Rb2MnOsH6 in P-3m1 | r2SCAN+rVV10 | E_f -0.3 eV per atom
CuBe2AlSe4 in I-4 | DFT-r2SCAN | theoretical direct band gap 2.36 eV
Li6Mn7O16 in C2/m | r2SCAN+U | largest atomic magnetic moment 3.35 μB
BeSnO3 in R-3c | DFT-PBE | theoretical density 5.59 g/cm³ | formation energy ΔEcp relative to the most competing phases 90 meV per atom | E_coh 5.23 eV per atom
Li2Fe2(SO4)2F3 in R3 | r2SCAN+U | V/N 12 Å³/atom
CaCo2O4 in P21/m | r2SCAN+U | magnetic moment per atom 0.0 Bohr magnetons per atom
TaW2 in Fd-3m | DFT-PBE | theoretical density 17.34 g/cm³ | formation energy ΔEcp relative to the most competing phases 140 meV per atom | E_coh 8.25 eV per atom | DOS(EF) 0.88 per eV per atom
rock-salt YP in Fm-3m | r2SCAN+rVV10 | E_f -1.9 eV per atom; vs expt.: formation enthalpy = -73.7 kcal/mol (NaCl type)
GdRh3Si2 in P6/mmm | DFT-PBE | E_f -1.0 eV per atom
Sc4NiSi5 in Pmmn | DFT-PBE | E_f -0.8 eV per atom
LiLaS2 in Cmmm | DFT-HSE06 | V/N 24 Å³/atom
CaCu2O4 in I41/a | DFT-PBEsol | V/N 11 Å³/atom